Q: What does ωB97M-V/C-PCM//B3LYP-D4 give for Si–C bond cleavage in the SiC or SiCO cluster model SiF3-CH(SiH3)2 by HF in aqueous solution (3 additional explicit water molecules, 1 M etchant, associative mechanism) (remark: this method missed its lab check)?
A: The ΔG(separated reactants → product complex) at 25 °C is -61.6 kJ mol⁻¹.

Task: estimate the HSE06 result for the P_{Ge}–V_{Ge} pair in diamond-cubic Ge (spin-polarized, total moment 1 μB at charge state -2 and 0 μB at charge state -3) (remark: less sure for a partly filled level; such barriers missed their lab check, and real ones can be far lower).
Answer: classical electron trapping barrier from configuration-coordinate potential energy curves, defect charge -2 before capture 0.05 eV, Marcus-theory energy barrier to electron capture, initial charge -2 0.10 eV and Marcus-theory energy barrier to hole capture, initial charge -3 1.35 eV

Q: What does harmonic transition-state theory on optB88-vdW//rev-vdW-DF2 give for the reaction TaCp(NH)(CO)* → TaCp(NH)* + CO* on N-terminated ε-TaN(10-11) (remark: the same calculation in rev-vdW-DF2 missed its lab check on barriers)?
A: The log10(k_1/s⁻¹), forward step, T = 200 °C is 2.3, the log10(k_1/s⁻¹), forward step, T = 300 °C is 4.3, the log10(k_1/s⁻¹), forward step, T = 400 °C is 5.7 and the log10 of the reverse rate coefficient in s⁻¹ per surface site at 300 °C, for unit coverages of the reacting species is 7.8.

Task: estimate the r2SCAN+rVV10 result for initially bare ZrN(100), after adsorbing 14.3 S per nm² (0.84 nm² cell) (remark: a rebuilt layer, which a real surface needn't reach; its electronic state is in doubt; the slab may be too thin).
Answer: mean net Bader charge before modification, lifted surface Zr atoms bonded to 4 added S atoms 1.99 e, post-modification mean Bader charge, lifted surface Zr bonded to 4 added S 2.22 e, d_avg of uncleaved zirconium–nitrogen back bonds before the surface is modified (surface Zr subsequently raised and coordinated by 4 added S) 2.293 Å and mean bond length after surface treatment for the retained back bonds to nitrogen of a lifted surface zirconium atom binding 4 added S 2.098 Å

Q: What does PBEsol ΔSCF on r2SCAN+rVV10 geometries give for a C atom (in C12H10Co2O6; bonded to H, 2 C and 2 Co) of reacted dicobalt hexacarbonyl tert-butylacetylene (rearranged) on bare AlN(10-10) (coverage 0.59 per nm²) (remark: not checked against measurements; other products may be lower; less sure, as electrons probably drifted into a level that the hole pulls down)?
A: The core-level C 1s binding-energy shift (relative to C bonded to H, C and 2 Co in gaseous CCTBA) is 0.02 eV.

Task: estimate the r2SCAN result for Li solute in W (space group #223) (remark: this method missed its lab check on differences between solutes).
Answer: equilibrium vacancy-mechanism diffusion activation energy Q, measured from its lowest-energy site 6.22 eV

Q: What does HSE06 give for Ru_{Ge} in Ge4SSe3 (space group #2) (ordered alloy, 2i site coordinated by 1 S and 2 Se, mean distance 2.53 Å) (remark: a charge may not be stable)?
A: The zero-phonon transition energy for hole capture by the q = -1 defect is 1.11 eV, the Franck-Condon shift d_FC for capture of a hole by a center of charge -1 is 0.40 eV, the mean phonon energy E_ph for capture of a hole by the -1 charge state is 17 meV, the lower bound on the HR factor for hole capture at charge -1 is 24.3, the classical energy barrier for hole capture by multiphonon emission at charge -1 is 0.30 eV and the PL band maximum ħω_max for radiative capture of a VBM hole in charge state -1 is 0.70 eV.

Task: estimate the r2SCAN result for an O atom (bonded to 3 Ga; 3.74 Å from the defect) at interstitial H (charge +1; as a hydroxyl; nearest metals Ga at 2.3 Å, Ga at 2.4 Å, Ga at 2.6 Å, Zn at 2.6 Å and Zn at 3.0 Å) in Ga-Zn-O in the amorphous phase (Ga:Zn at. ratio 2:1) (remark: such values missed their lab check; a learned potential made the glass).
Answer: nuclear quadrupole coupling constant C_Q of ¹⁷O 6.02 MHz and electric field gradient asymmetry parameter 0.13

Task: estimate the RPBE + harmonic transition-state theory on rescaled r2SCAN geometries and vibrations result for S diffusing interstitially in NTa2 (space group #162) (resting configuration: S substituting for N, displaced N atom pushed off its site, minimum-diffusivity direction [001]) (remark: not checked against measurements; the lowest interstitial has a host atom off its site, which may take a high barrier to reach; in the undisturbed crystal it would dissolve less, bind to vacancies more strongly and perhaps move faster; one saddle of the network is mostly a move of host atoms, with an assumed prefactor; most of the impurity would be trapped at vacancies, so a measured diffusivity would be lower; reaching this path from the most stable site may cost more).
Answer: log10 of the diffusion coefficient in m²/s at 100 °C -44.5, log10 of the diffusion coefficient in m²/s at 400 °C -27.5, log10 of the diffusion coefficient in m²/s at 800 °C -19.6, activation energy for diffusion from the Arrhenius slope at 400 °C 2.82 eV and base-10 logarithm of the Arrhenius prefactor for diffusion in m²/s at 400 °C -6.3

Q: What does LAK on r2SCAN geometries give for Ge_P-doped InAlP2 (P-4m2) at 3.12% site fraction, 6.8×10²⁰ Ge/cm³ (ordered alloy, periodic dopants in charge state q = 0, undoped lattice parameters from r2SCAN, w/o SOC) (remark: not checked against measurements; other states lie between the host-like edges)?
A: The calculated ΔE_g on doping (host-like band edges) is -0.030 eV.

Task: estimate the PBEsol on rescaled r2SCAN geometries result for the complex of two manganese atoms replacing two copper atoms in Cu (space group #225) (108-atom host supercell) (remark: the same calculation in r2SCAN missed its lab check on indium's pairs in Cu and Ag).
Answer: maximum binding energy among the configurations examined (attraction positive) 0.093 eV

Q: What does HISS give for the Mo_Al defect near the amorphous Al2O3/1L MoS2 interface (2.9 Å from interface 1 in a-Al2O3, coordinated by 4 O) (remark: one site in one model; shallow levels aren't counted)?
A: The thermodynamically stable charge state for a Fermi energy at the VBM of single-layer MoS2 is 2 e and the stable defect charge at E_C − E_F = 0 in 1L MoS2 is 1 e.